Calculated properties

r2SCAN+U run on CuSnF6 (copper tin fluoride) (space group P-1) finished: calculated direct band gap = 1.22 eV